CaPdO3 (Cmcm), neutral O vacancy (4-fold site), 30-atom cell, from the pure elements; DFT-HSE06 (remark: doubtful: it includes the strain energy of another functional's geometry); defect formation energy 1.88 eV
Y2HfN3 (P-3m1), neutral N vacancy (next to 3 Hf and 3 Y), 24-atom cell, from the pure elements; DFT-PBEsol; defect formation energy 4.14 eV
InGa<sub>6</sub>P<sub>3</sub>Sb<sub>4</sub> (Cm), neutral Sb on the Ga site (Sb<sub>Ga</sub>) (site 1 of 6), 42-atom cell, from the pure elements; optB88-vdW (remark: doubtful: it includes the strain energy of another functional's geometry); defect formation energy 1.64 eV
Sc<sub>2</sub>InN<sub>3</sub> (Pmmm), neutral Sc on the In site (Sc<sub>In</sub>), 48-atom cell, from the pure elements; r²SCAN+D3(BJ)-ATM; defect formation energy -4.77 eV
MoGa<sub>3</sub> (P4<sub>2</sub>/mnm), neutral Ga on the Mo site (Ga<sub>Mo</sub>), 32-atom cell, Ga-rich; PET-OMAD-S (machine-learned potential); defect formation energy 0.29 eV
PdTa<sub>2</sub>Te<sub>6</sub> (C2/m), neutral Ta monovacancy (V<sub>Ta</sub>), 27-atom cell, from the pure elements; optB86b-vdW (remark: doubtful: it includes the strain energy of another functional's geometry); defect formation energy 2.77 eV
Pt<sub>4</sub>NiCuAl<sub>9</sub> (Cm), neutral Al monovacancy (V<sub>Al</sub>) (site 1 of 9), 45-atom cell, from the pure elements; DFT-HSE06 (remark: doubtful: it includes the strain energy of another functional's geometry); defect formation energy 1.52 eV
Zr<sub>2</sub>N<sub>2</sub>O (I4/mmm), neutral interstitial Zr (Zr<sub>i</sub>), 25-atom cell, from the pure elements; r²SCAN+D3(BJ)-ATM (remark: doubtful: it includes the strain energy of another functional's geometry); defect formation energy 1.78 eV
Y<sub>8</sub>GeP<sub>3</sub>Te<sub>4</sub> (R-3m), neutral Y monovacancy (V<sub>Y</sub>) (next to 1 Ge, 2 P and 3 Te), 32-atom cell, from the pure elements; DFT-PBEsol (remark: doubtful); defect formation energy 3.72 eV
Ca<sub>2</sub>CuN<sub>2</sub> (I4/mmm), neutral interstitial Ca (Ca<sub>i</sub>), 25-atom cell, from the pure elements; DFT (LDA) (remark: doubtful: it includes the strain energy of another functional's geometry); defect formation energy 0.65 eV
Hf<sub>3</sub>Pd<sub>4</sub>Bi<sub>2</sub>Sb<sub>2</sub> (Fmm2), neutral interstitial Hf (Hf<sub>i</sub>), 33-atom cell, from the pure elements; r²SCAN+SOC (remark: doubtful: it includes the strain energy of another functional's geometry); defect formation energy 1.06 eV
SnSi3 (P3m1), neutral Si vacancy (site 4 of 9), 36-atom cell, Si-rich; PET-MAD-S 1.6 (machine-learned potential); defect formation energy 3.73 eV
Ca<sub>3</sub>Ir<sub>2</sub>Ga (R-3c), neutral Ir monovacancy (V<sub>Ir</sub>), 24-atom cell, from the pure elements; DFT-r2SCAN; defect formation energy 1.49 eV
WRh5 (P-62m), neutral Rh-on-W antisite, 36-atom cell, Rh-rich; optB86b-vdW (remark: doubtful: it includes the strain energy of another functional's geometry); defect formation energy 0.06 eV
CrPtPd6 (P4/mmm), neutral Pd vacancy (site 2 of 2), 32-atom cell, from the pure elements; DFT-r2SCAN; defect formation energy 1.27 eV
Ta<sub>3</sub>Mo<sub>3</sub>C<sub>4</sub> (P4mm), neutral Ta on the Mo site (Ta<sub>Mo</sub>) (site 1 of 3), 40-atom cell, from the pure elements; DFT-HSE06 (remark: doubtful: it includes the strain energy of another functional's geometry); defect formation energy -0.97 eV